Simulation summary

loss of one ligand from Ir(acac)2* to give Ir(acac)* + acac* on Ir(100), acac: acetylacetonate; harmonic transition-state theory on r2SCAN+rVV10//rev-vdW-DF2 (remark: the same calculation in rev-vdW-DF2 missed its lab check on barriers; the barrier may be far too high, as the path may not begin at the reactant's lowest pose); log10 of the forward rate constant in s⁻¹ (200 °C): 4.7; log10 of the forward rate constant in s⁻¹ (300 °C): 6.1; log10 of the forward rate constant in s⁻¹ (400 °C): 7.1; log10 of the backward rate constant in s⁻¹ (300 °C, per site at unit coverages): 3.0
HCOOH* → HCOO* + H* step on the (211) facet of Rh precovered with 1.7 hfac per nm², 1.78 nm² cell, hfac: hexafluoroacetylacetonate; harmonic transition-state theory on RPBE//rev-vdW-DF2 (remark: the layer has a lower arrangement that the search missed; the search may have missed a lower arrangement of the layer); log10 of the forward rate constant in s⁻¹ (200 °C): 7.4; log10 of the forward rate constant in s⁻¹ (300 °C): 8.4; log10 of the forward rate constant in s⁻¹ (400 °C): 9.2; log10 of the backward rate constant in s⁻¹ (300 °C, per site at unit coverages): 0.9
the reaction Ni(CH2CHCH2)* + H* → Ni* + CH3CHCH2* on Al-terminated Ni2Al3(10-11); harmonic transition-state theory on RPBE//rev-vdW-DF2 (remark: the surface itself rearranges; the saddle is only one stage's, and another may be higher; DFT didn't follow the whole path); log10 of the forward rate constant in s⁻¹ (200 °C, per site at unit coverages): -3.7; log10 of the forward rate constant in s⁻¹ (300 °C, per site at unit coverages): -0.9; log10 of the forward rate constant in s⁻¹ (400 °C, per site at unit coverages): 1.0
reaction Co(Me-amd)2* → Co(CH3NC(CH2)NCH3)(Me-amd)* + H* on Si-terminated CoSi2(111) precovered with 6.1 Co per nm², 1.49 nm² cell, Me-amd: N,N'-dimethylacetamidinate; harmonic transition-state theory on optB88-vdW//rev-vdW-DF2 (remark: the same calculation in rev-vdW-DF2 missed its lab check on clean surfaces' barriers; the program warned about an electronic state; may be too fast, as any rise to the separated fragments isn't counted); log10 of the forward rate constant in s⁻¹ (200 °C): 6.9; log10 of the forward rate constant in s⁻¹ (300 °C): 7.8; log10 of the forward rate constant in s⁻¹ (400 °C): 8.5; log10 of the reaction probability per collision from the gas (300 °C): 0.0
reaction N2H4* → 2 NH2* on Ru(10-15) precovered with 2.2 tmm per nm², 1.35 nm² cell, tmm: trimethylenemethane; harmonic transition-state theory on optB88-vdW//rev-vdW-DF2 (remark: the same calculation in rev-vdW-DF2 missed its lab check on clean surfaces' barriers; the layer rearranges into a lower form than its reference; the layer has a lower arrangement that the search missed; counts from the reactant's rearranged layer; the search may have missed a lower arrangement of the layer); log10 of the forward rate constant in s⁻¹ (200 °C): 9.1; log10 of the forward rate constant in s⁻¹ (300 °C): 9.9; log10 of the forward rate constant in s⁻¹ (400 °C): 10.4
F–P bond cleavage in adsorbed PF, leaving F* and P*, on RuAl(110) with mixed Al/Ru termination; harmonic transition-state theory on optB88-vdW//rev-vdW-DF2 (remark: the same calculation in rev-vdW-DF2 missed its lab check on barriers); log10 of the forward rate constant in s⁻¹ (200 °C): 11.9; log10 of the forward rate constant in s⁻¹ (300 °C): 12.0; log10 of the forward rate constant in s⁻¹ (400 °C): 12.0; log10 of the backward rate constant in s⁻¹ (300 °C, per site at unit coverages): 6.5
the reaction H2O2* → 2 OH* on Mo(110) precovered with 8.9 Cl per nm², 1.12 nm² cell; harmonic transition-state theory on optB88-vdW//rev-vdW-DF2 (remark: the same calculation in rev-vdW-DF2 missed its lab check on clean surfaces' barriers; an adsorbed state may be short-lived; only a state on top of the layer, and a chemisorbed one may have been missed; the barrier may be too high, as the path starts above the reactants' lowest state; the layer rearranges into a higher form than its reference, and a lower one may exist; the saddle is mainly another motion than the bond's breaking); log10 of the forward rate constant in s⁻¹ (200 °C): 0.8; log10 of the forward rate constant in s⁻¹ (300 °C): 2.6; log10 of the forward rate constant in s⁻¹ (400 °C): 3.8
reaction SiH2I2* → SiHI2* + H* on Si-terminated tetragonal MoSi2(112) precovered with 2.4 (CH3)3CN per nm², supercell area of 1.65 nm²; harmonic transition-state theory on r2SCAN+rVV10//rev-vdW-DF2 (remark: the same calculation in rev-vdW-DF2 missed its lab check on clean surfaces' barriers; the barrier may be too low, as DFT didn't follow the whole path); log10 of the forward rate constant in s⁻¹ (200 °C): 7.6; log10 of the forward rate constant in s⁻¹ (300 °C): 8.6; log10 of the forward rate constant in s⁻¹ (400 °C): 9.3; log10 of the backward rate constant in s⁻¹ (300 °C, per site at unit coverages): -2.0; log10 of the reaction probability per collision from the gas (300 °C, if the layer doesn't block it): -4.8